First-principles data

Crystal & Symmetry & System & Method & Remark & Result \\
\hline
the gas-phase dissociative electron attachment e⁻ + Ti(NMe2)(OH)2 → Ti(NMe2)(OH)⁻ + OH & - & - & ωB97M-V//ωB97X-D3(BJ) & not checked against measurements & thermodynamic energy threshold E$_{thr}$ at 0 K 4.84 eV \\
SiC & P63mc & 4H polytype, in tension along [10-10], other stresses relaxed & r2SCAN & - & minimum acoustic wave modulus ρv_min² (15% strain in tension) 99.8 GPa \\